* monoclinic CaCdVO3Te (No. 4): DFT (r2SCAN) density 4.36 g/cm³, decomposition energy ΔEd (compound minus competing phases) 69 meV atom⁻¹, E_coh per atom 4.91 eV per atom
* orthorhombic WAsO4 (No. 33): r2SCAN+rVV10 density 6.93 g/cm³, decomposition energy ΔEd (compound minus competing phases) 136 meV atom⁻¹, E_coh per atom 5.59 eV per atom, DOS at EF 0.18 per eV per atom
* CaNiSi2O6 (C2/c): r2SCAN+U density 3.81 g/cm³, decomposition energy ΔEd (compound minus competing phases) -15 meV atom⁻¹
* tetragonal Mn3TiN3 (No. 129): DFT (r2SCAN) density 5.87 g/cm³, decomposition energy ΔEd (compound minus competing phases) 2 meV atom⁻¹, E_coh per atom 5.08 eV per atom, DOS at EF 0.32 per eV per atom
* monoclinic Ba2SrIrO6 (No. 12): DFT (r2SCAN) density 6.88 g/cm³, decomposition energy ΔEd (compound minus competing phases) -58 meV atom⁻¹, E_coh per atom 5.30 eV per atom
* tetragonal LaThN (No. 129): r2SCAN+rVV10 density 9.14 g/cm³, E_coh per atom 6.25 eV per atom
* orthorhombic nitrogen dioxide (NO2) (No. 62): rev-vdW-DF2 density 2.04 g/cm³, decomposition energy ΔEd (compound minus competing phases) 93 meV atom⁻¹ [lab value: NO2 (solid, Im-3): density 1.979 g/cm³ (78 K)]
* tetragonal CuGaAlPN4 (No. 82): DFT (r2SCAN) density 5.04 g/cm³, decomposition energy ΔEd (compound minus competing phases) -1 meV atom⁻¹, E_coh per atom 4.86 eV per atom